{"formula": "rhombohedral Bi₂CoMnO₆", "sg": "R3", "xc": "r²SCAN", "max. atomic moment [Bohr magnetons]": 2.58, "Js [T]": 0.00}
{"formula": "rhombohedral LaGd₂Pt₂", "sg": "R3̄", "xc": "r²SCAN", "max. atomic moment [Bohr magnetons]": 7.18, "Js [T]": 0.00, "absolute spin polarisation at the Fermi level [%]": 0.0, "energy advantage of parallel spin alignment over the best alternative arrangement [meV per magnetic atom]": -13}
{"formula": "monoclinic Ra₂AgFeS₄", "sg": "P2₁/m", "xc": "r2SCAN+rVV10", "max. atomic moment [Bohr magnetons]": 3.52, "Js [T]": 0.00, "energy advantage of parallel spin alignment over the best alternative arrangement [meV per magnetic atom]": -64}
{"formula": "tetragonal CsCoFeO₄", "sg": "I4̄", "xc": "r2SCAN+U", "max. atomic moment [Bohr magnetons]": 3.54, "Js [T]": 0.00, "energy advantage of parallel spin alignment over the best alternative arrangement [meV per magnetic atom]": -608}
{"formula": "NaCr2H5", "sg": "I4mm", "xc": "r²SCAN", "max. atomic moment [Bohr magnetons]": 2.30, "Js [T]": 0.00, "absolute spin polarisation at the Fermi level [%]": 0.0, "energy advantage of parallel spin alignment over the best alternative arrangement [meV per magnetic atom]": -317.5}
{"formula": "monoclinic RbCu₂F₅", "sg": "C2/c", "xc": "r²SCAN", "max. atomic moment [Bohr magnetons]": 0.74, "Js [T]": 0.00, "energy advantage of parallel spin alignment over the best alternative arrangement [meV per magnetic atom]": -45}
{"formula": "triclinic CaGd₄O₄(BO₃)₂", "sg": "P1̄", "xc": "r²SCAN", "max. atomic moment [Bohr magnetons]": 6.86, "Js [T]": 0.00, "energy advantage of parallel spin alignment over the best alternative arrangement [meV per magnetic atom]": -3}
{"formula": "orthorhombic Mg₃VO₄", "sg": "Cmmm", "xc": "r2SCAN+U", "max. atomic moment [Bohr magnetons]": 2.20, "Js [T]": 0.00, "energy advantage of parallel spin alignment over the best alternative arrangement [meV per magnetic atom]": -139}
{"formula": "Na2Ni(SO4)F2", "sg": "C2/m", "xc": "r²SCAN", "max. atomic moment [Bohr magnetons]": 1.69, "Js [T]": 0.00, "energy advantage of parallel spin alignment over the best alternative arrangement [meV per magnetic atom]": -9}
{"formula": "monoclinic CuFeO(AsO₄)", "sg": "C2/c", "xc": "r2SCAN+U", "max. atomic moment [Bohr magnetons]": 4.01, "Js [T]": 0.00, "energy advantage of parallel spin alignment over the best alternative arrangement [meV per magnetic atom]": -45}
{"formula": "AgNiF4", "sg": "P-1", "xc": "GGA-PBE", "max. atomic moment [Bohr magnetons]": 1.34, "Js [T]": 0.07, "absolute spin polarisation at the Fermi level [%]": 0.0, "energy advantage of parallel spin alignment over the best alternative arrangement [meV per magnetic atom]": -42}
{"formula": "tetragonal Na₂CuF₄", "sg": "I4/mmm", "xc": "r²SCAN", "max. atomic moment [Bohr magnetons]": 0.66, "Js [T]": 0.00, "energy advantage of parallel spin alignment over the best alternative arrangement [meV per magnetic atom]": -43}
{"formula": "rhombohedral Ba₂FeGeO₆", "sg": "R3̄m", "xc": "r2SCAN+U", "max. atomic moment [Bohr magnetons]": 4.04, "Js [T]": 0.00, "energy advantage of parallel spin alignment over the best alternative arrangement [meV per magnetic atom]": -26}
{"formula": "rhombohedral TiV(BO₃)₂", "sg": "R3̄", "xc": "r²SCAN", "max. atomic moment [Bohr magnetons]": 2.05, "Js [T]": 0.38, "energy advantage of parallel spin alignment over the best alternative arrangement [meV per magnetic atom]": 17}
{"formula": "tetragonal Co₅Fe₄Ge₃O₁₆", "sg": "P4̄m2", "xc": "r²SCAN", "remark": "the magnetic order is undecided", "max. atomic moment [Bohr magnetons]": 3.66, "Js [T]": 1.08, "absolute spin polarisation at the Fermi level [%]": 100, "energy advantage of parallel spin alignment over the best alternative arrangement [meV per magnetic atom]": -43}
{"formula": "orthorhombic Ni₂GaO₄", "sg": "Imma", "xc": "r2SCAN+U", "max. atomic moment [Bohr magnetons]": 1.73, "Js [T]": 0.17, "absolute spin polarisation at the Fermi level [%]": 100, "energy advantage of parallel spin alignment over the best alternative arrangement [meV per magnetic atom]": -26.9}
{"formula": "Gd5Ga3", "sg": "I4/mcm", "xc": "r²SCAN", "max. atomic moment [Bohr magnetons]": 7.34, "Js [T]": 0.00, "absolute spin polarisation at the Fermi level [%]": 0.0, "energy advantage of parallel spin alignment over the best alternative arrangement [meV per magnetic atom]": -13}
{"formula": "rhombohedral CuFe₃O₆", "sg": "R3", "xc": "r²SCAN", "max. atomic moment [Bohr magnetons]": 3.70, "Js [T]": 0.36, "energy advantage of parallel spin alignment over the best alternative arrangement [meV per magnetic atom]": -199}
{"formula": "orthorhombic Pb₂Mn₇O₉", "sg": "Amm2", "xc": "r2SCAN+U", "remark": "the magnetic order is undecided", "max. atomic moment [Bohr magnetons]": 4.00, "Js [T]": 0.21, "energy advantage of parallel spin alignment over the best alternative arrangement [meV per magnetic atom]": -159}
{"formula": "EuMgGa", "sg": "Pnma", "xc": "GGA-PBE", "max. atomic moment [Bohr magnetons]": 6.78, "Js [T]": 0.00, "absolute spin polarisation at the Fermi level [%]": 0.0, "energy advantage of parallel spin alignment over the best alternative arrangement [meV per magnetic atom]": -7}
{"formula": "tetragonal Rb₇Ni₂F₁₁", "sg": "I4/mmm", "xc": "r2SCAN+U", "max. atomic moment [Bohr magnetons]": 1.74, "Js [T]": 0.00, "energy advantage of parallel spin alignment over the best alternative arrangement [meV per magnetic atom]": -46}
{"formula": "tetragonal Sc₂TaPt₅", "sg": "P4/mmm", "xc": "GGA-PBE", "max. atomic moment [Bohr magnetons]": 0.38, "Js [T]": 0.00, "absolute spin polarisation at the Fermi level [%]": 0.0, "energy advantage of parallel spin alignment over the best alternative arrangement [meV per magnetic atom]": -19.4}
{"formula": "tetragonal Cs₅CrP₂H₂", "sg": "P4₂/m", "xc": "r2SCAN+rVV10", "max. atomic moment [Bohr magnetons]": 2.57, "Js [T]": 0.10, "absolute spin polarisation at the Fermi level [%]": 100, "energy advantage of parallel spin alignment over the best alternative arrangement [meV per magnetic atom]": 6}
{"formula": "hexagonal BaMn(CO₃)₂", "sg": "P6₃/m", "xc": "r2SCAN+rVV10", "max. atomic moment [Bohr magnetons]": 4.21, "Js [T]": 0.00, "energy advantage of parallel spin alignment over the best alternative arrangement [meV per magnetic atom]": -13}